Calculated properties

formula	symmetry	theory	result
PbPd2Tb2	P4/mbm	r2SCAN	density 10.94 g/cm³; energy above competing phases -41 meV/atom; states at Fermi level 0.51 per eV per atom
Ag2CsI3	P-4m2	r2SCAN+rVV10	density 5.26 g/cm³; energy above competing phases 21 meV/atom; cohesive energy 2.68 eV/atom
chalcopyrite AlGaN2	-	r2SCAN	density 4.75 g/cm³; energy above competing phases 14 meV/atom; cohesive energy 5.12 eV/atom
LiMg2AsI2	P-3m1	r2SCAN+rVV10	density 3.81 g/cm³; energy above competing phases 33 meV/atom; cohesive energy 2.92 eV/atom